DFT results

Crystal, Symmetry, System, Method, Remark, Formation energy [eV atom⁻¹]
monoclinic SnGeSi₂O₈, "Pm, #6", 1:1 superlattice, DFT-r2SCAN, doubtful: it includes the strain energy of another functional's geometry, -2.29
TiMoN2, P-6m2, -, DFT-PBE, doubtful: it includes the strain energy of another functional's geometry, -0.93
CuPt-type GaAs₀.₅Sb₀.₅, -, -, PET-OMAD-S (machine-learned potential), -, -0.19
tetragonal ZrPbO₃, "P4mm, #99", -, DFT-r2SCAN, doubtful: it includes the strain energy of another functional's geometry, -2.78
TiWO4, Cmmm, 1 + 1 superlattice, DFT-PBE, -, -2.42
monoclinic InNiCuSb, "P2₁, #4", 2:2 superlattice, SevenNet-0 (machine-learned potential), -, -0.09
tetragonal GaAlLa₂O₆, "P4/mmm, #123", 1:1 superlattice, DFT-PBEsol, -, -3.10
Cu2TlInSe2S2, P-4, 2 + 2 superlattice, PET-OMat-S (machine-learned potential), -, -0.35
hexagonal FeCo, "P6̄m2, #187", -, DFT-PBEsol, -, 0.09
SnGeSTe, Pmc21, -, DFT (LDA), doubtful: it includes the strain energy of another functional's geometry, -0.21
monoclinic ZnMgCd₂SeTe₃, "Pm, #6", 1:1 superlattice, DFT-PBE, -, -0.61
tetragonal WGeSi, "I4mm, #107", -, AM05, doubtful: it includes the strain energy of another functional's geometry, -0.24
hexagonal MoWSe₂S₂, "P6̄m2, #187", 2:2 superlattice, SevenNet-0+D3(BJ) (machine-learned potential), -, -0.84
NbS₂, -, two-dimensional (2D) nanosheet, DFT-PBE, doubtful: it includes the strain energy of another functional's geometry, -1.07
trigonal Cu₃PtNiCo, "P3m1, #156", 1:1 superlattice, MACE-MPA-0 (machine-learned potential), -, 0.01
BaNi2AsP, Cmme, 2 + 2 superlattice, DFT-PBE, -, -0.73